Zn substituting for Si at the Σ11 (113)[1-10] symmetric tilt grain boundary in fluorite CoSi2, 1.07 solute atoms per nm²
functional: RPBE
remark: not checked against measurements
segregation energy from the same sort of site in bulk CoSi2 (negative if bound) (most stable site): -0.94 eV